## antipolar orthorhombic (Pbca) Hf0.5Zr0.5O2 with Si on 6.25% of the cation sites, clamped to the polar phase's (111) plane at +1% biaxial strain, in its own lowest orientation, one quasi-random Hf15Zr15Si2O64 cell
HSE06 on r2SCAN+rVV10 geometries results
remark: not checked against measurements; the monoclinic phase is strongly distorted
excess energy over the monoclinic thin film: 30.4 meV per formula unit

## t-phase ZrO2 (space group P42/nmc) with 6.25 cation% Si, ε_xx = ε_yy = 0% referred to the polar phase's (001) plane, this phase's own lowest-energy orientation, one SQS realization, Zr30Si2O64
HSE06 on r2SCAN+rVV10 geometries results
remark: the same calculation in r2SCAN+rVV10 missed its lab check; the tetragonal cell is distorted, and is tetragonal only on average
excess energy over the monoclinic thin film: 5.3 meV per formula unit

## antipolar orthorhombic Pbca HfO2 with a silicon cation fraction of 6.25%, ε_xx = ε_yy = +3% referred to the polar phase's (001) plane, this phase's own lowest-energy orientation, one SQS realization, Hf30Si2O64
r2SCAN+rVV10 results
remark: not checked against measurements
excess energy over the monoclinic thin film: 119.8 meV per formula unit

## antipolar orthorhombic (Pbca) ZrO2 with Gd on 6.25% of the cation sites and compensating vacancies on 1.56% of the O sites, clamped to the polar phase's (111) plane at +3% biaxial strain, in its own lowest orientation, one quasi-random Zr30Gd2O63 cell
r2SCAN+rVV10 results
remark: not checked against measurements
excess energy over the monoclinic thin film: 24.2 meV per formula unit

## ZrO2 (polar orthorhombic Pca2₁) doped with Al on 6.25% of the cation sublattice and charge-balanced by vacancies on 1.56% of O sites, ε_xx = ε_yy = +3% referred to the polar phase's (001) plane, this phase's own lowest-energy orientation, one SQS realization, Zr30Al2O63
r2SCAN+rVV10 results
remark: not checked against measurements
excess energy over the monoclinic thin film: 64.3 meV per formula unit

## non-polar orthorhombic (Pbcn) HfO2 with Al on 6.25% of the cation sites and compensating vacancies on 1.56% of the O sites, clamped to the polar phase's (111) plane at +3% biaxial strain, in its own lowest orientation, one quasi-random Hf30Al2O63 cell
r2SCAN+rVV10 results
remark: not checked against measurements
excess energy over the monoclinic thin film: 49.9 meV per formula unit

## Pca2₁ HfO2 with 6.25% Ti on the cation sites, ε_xx = ε_yy = +3% referred to the polar phase's (001) plane, this phase's own lowest-energy orientation, one SQS realization, Hf30Ti2O64
DFT-PBEsol results
remark: not checked against measurements
excess energy over the monoclinic thin film: 101.1 meV per formula unit

## tetragonal (P42/nmc) Hf0.5Zr0.5O2 with Ga on 6.25% of the cation sites and compensating vacancies on 1.56% of the O sites, clamped to the polar phase's (111) plane at +3% biaxial strain, in its own lowest orientation, one quasi-random Hf15Zr15Ga2O63 cell
r2SCAN+rVV10 results
remark: this method missed its lab check; the tetragonal cell is distorted, and is tetragonal only on average
excess energy over the monoclinic thin film: 19.0 meV per formula unit

## Pca2₁ Hf0.5Zr0.5O2 with 6.25% Ge on the cation sites, ε_xx = ε_yy = +3% referred to the polar phase's (001) plane, this phase's own lowest-energy orientation, one SQS realization, Hf15Zr15Ge2O64
r2SCAN+rVV10 results
remark: not checked against measurements; the best-oriented polar phase is strongly distorted
excess energy over the monoclinic thin film: 56.6 meV per formula unit

## tetragonal (P42/nmc) ZrO2 with Ge on 6.25% of the cation sites, clamped to the polar phase's (111) plane at +3% biaxial strain, in its own lowest orientation, one quasi-random Zr30Ge2O64 cell
r2SCAN+rVV10 results
remark: this method missed its lab check; the tetragonal cell is distorted, and is tetragonal only on average
excess energy over the monoclinic thin film: -9.5 meV per formula unit

## Hf0.5Zr0.5O2 (polar orthorhombic Pca2₁) doped with Al on 6.25% of the cation sublattice and charge-balanced by vacancies on 1.56% of O sites, ε_xx = ε_yy = +3% referred to the polar phase's (111) plane, this phase's own lowest-energy orientation, one SQS realization, Hf15Zr15Al2O63
DFT-r2SCAN results
remark: not checked against measurements; the best-oriented polar phase is strongly distorted
excess energy over the monoclinic thin film: 40.7 meV per formula unit